When C2H4O2SSe (Pc) (-3% uniaxial strain along [010], other dimensions held) is calculated with DFT (LDA), the computed smallest direct gap is 3.172 eV.